Computed values

S at the Σ3 (111)[1-10] symmetric tilt grain boundary in bcc Mo, interstitial occupancy, solute areal density of 1.45×10¹⁴ cm⁻² by DFT (r2SCAN) → minimum S-Mo distance 2.23 angstrom, Bader charge on the sulfur solute -1.18 e, change in grain boundary normal expansion with respect to the clean boundary 0.19 angstrom